Task: estimate the LAK on r2SCAN geometries result for a Zn atom (bonded to 4 O; 2.01 Å from the defect) at an O vacancy holding one H (charge -1; as H on metal; the missing O was bonded to 1 Ga and 3 Zn; nearest metals Zn at 1.8 Å, Zn at 1.9 Å, Zn at 2.0 Å, Ga at 3.0 Å and In at 3.3 Å) in a-InGaZnO4 (remark: such values missed their lab check; a learned potential made the glass; it may ionize in a larger cell; metals trap two of the electrons, and in HSE06 such forms are almost never as stable as charge +1).
Answer: nuclear quadrupole coupling constant C_Q of ⁶⁷Zn 25.5 MHz